H2O adsorbed on Mo(110) precovered with 8.9 Cl per nm², 1.12 nm² cell / rev-vdW-DF2 (remark: this method missed its lab check on clean surfaces) / adsorption energy (negative if bound) -0.16 eV
BCl3 adsorbed on fluorinated bixbyite Y2O3(111) with 9.3 F per nm², coverage 0.52 × 10¹⁴ cm⁻², molecular state / r2SCAN+rVV10 (remark: not checked against measurements; one of several forms of this termination) / adsorption energy (negative if bound) -2.75 eV
InMe3 adsorbed on GaN(0001), with H on three in four of the top Ga atoms, coverage 0.95 per nm², intact / RPBE-D3//r2SCAN+rVV10 (remark: not checked against measurements; the slab has an unscreened polarization field; at best metastable, as a reacted form is lower in r2SCAN+rVV10; a bond of the surface opens) / adsorption energy (negative if bound) -0.86 eV
CH3 adsorbate on the IrAl(110) slab with mixed Al–Ir termination and a pre-existing Cl adlayer of 7.8 atoms/nm², lateral cell area: 1.02 nm² / optB88-vdW//rev-vdW-DF2 (remark: the same calculation in rev-vdW-DF2 missed its lab check on clean surfaces; the layer rearranges into a higher form than its reference, and a lower one may exist) / adsorption energy (negative if bound) -1.17 eV / change in adsorption energy from the clean surface (positive if weaker) 0.82 eV
HCHO on F/Ru(0001) at an F precoverage of 11.8 atoms/nm², lateral cell area: 1.02 nm² / r2SCAN+rVV10//rev-vdW-DF2 (remark: the same calculation in rev-vdW-DF2 missed its lab check on clean surfaces) / adsorption energy (negative if bound) -1.28 eV / change in adsorption energy from the clean surface (positive if weaker) 0.33 eV
IrCl(CO)3* on Si-terminated IrSi(011) (b < a < c) at a preadsorbed H coverage of 10.2 nm⁻², lateral cell area: 1.57 nm² / rev-vdW-DF2 (remark: this method missed its lab check on clean surfaces; the layer rearranges into a higher form than its reference, and a lower one may exist) / adsorption energy (negative if bound) -2.14 eV
W(CO)6/r-TiO2(110) (clean), coverage 0.87 × 10¹⁴ cm⁻², molecular state / RPBE-D3//r2SCAN+rVV10 (remark: not checked against measurements; depends on the slab's thickness) / adsorption energy (negative if bound) -0.67 eV
Sc(Me-amd)Cp2 adsorbed on Al/Sc-terminated Al3Sc(111) precovered with 2.5 CH3CH(CH2)CH3 per nm², 2.03 nm² cell, Me-amd: N,N'-dimethylacetamidinate / RPBE//rev-vdW-DF2 (remark: the same calculation in rev-vdW-DF2 missed its lab check on clean surfaces) / adsorption energy (negative if bound) 0.71 eV / change in adsorption energy from the clean surface (positive if weaker) 0.58 eV
Rh(hfac)(CO)2 adsorbed on Rh(111) precovered with 4.5 C2H5 per nm², 1.57 nm² cell, hfac: hexafluoroacetylacetonate / RPBE//rev-vdW-DF2 (remark: the same calculation in rev-vdW-DF2 missed its lab check on clean surfaces) / adsorption energy (negative if bound) 0.84 eV / change in adsorption energy from the clean surface (positive if weaker) 1.24 eV
Sn(NMe2)4 adsorbed on aminated monoclinic HfO2(001), with 3.8 bridging NH2 and 3.8 bridging OH per nm², coverage 0.95 × 10¹⁴ cm⁻², molecular state / r2SCAN+rVV10 (remark: not checked against measurements; the surface is metastable, as it has a lower form; at best metastable, as a reacted form is lower in r2SCAN+rVV10) / adsorption energy (negative if bound) -1.30 eV
Zr(NEtMe)4 adsorbed on fluorinated bixbyite In2O3(111), with 3.4 bridging F per nm², coverage 0.56 × 10¹⁴ cm⁻², molecular state / r2SCAN+rVV10 (remark: not checked against measurements; a bond of the surface opens) / adsorption energy (negative if bound) -2.89 eV
acetic acid adsorbed on GaAs(100)-(2×2), ending in As-S pairs, coverage 0.78 per nm², intact / r2SCAN+rVV10 (remark: not checked against measurements) / adsorption energy (negative if bound) -0.73 eV